HSE06-D3(BJ) on r²SCAN+rVV10 geometries run on a bilayer of α-In2Se3-type Ga2S3 (fourfold side down) in AbBcA AcCbA stacking, sites lettered from the bottom, anions in capitals (remark: not checked against measurements; sensitive to the layer spacing, which this method didn't relax) finished: energy relative to AbBcA BaAcB stacking = 98.97 meV per unit cell
optB86b-vdW run on bilayer of α-In2Se3-type Ga2Se3 (fourfold side down) midway between AbBcA BaAcB and AbBcA CbBaC stacking, stacking listed bottom to top, anions in uppercase (remark: not checked against measurements; rough, as the gap is nearly or fully closed; sensitive to the choice of valence shells) finished: energy relative to AbBcA BaAcB stacking = 17.03 meV per unit cell, interlayer distance between facing atomic planes = 3.284 Å